Simulation summary

compound  space group  case  functional  result
Sn2Te5  C2/m  (100) surface, 5.8 Å film  HISS  ionization energy 5.16 eV
MnFeAl  P4/nmm  (110) surface, 7.9 Å film  PBEsol  density of states within about 0.2 eV of the Fermi level 0.795 states/eV per atom; spin polarisation near the Fermi level 15.79 %; largest spin moment on one atom 2.134 μB
CaY₂Cu  P4/mmm  -  PBEsol  elastic Debye temperature 238.0 K
calcium chloride  P4₂/mnm  (1 0 1) surface, 10.4 Å thick film  vdW-DF  electron affinity 2.05 eV